Simulation summary

- MgZn$_{3}$Si$_{2}$O$_{8}$ (space group Cm): r²SCAN (remark: doubtful: the cell and its end members may not have kept one structure) mixing energy relative to Mg$_{2}$SiO$_{4}$ and Zn$_{2}$SiO$_{4}$ in the Cmc21 structure 1.139 meV/atom